Computed values

With rVV10, we obtain for a free-standing 2D crystal of Bi₅Sb₃S₆Se₆ a ΔE_mix vs. isostructural 2D Bi₄S₃Se₃ and 2D Sb₄S₃Se₃ of 2.731 meV per atom.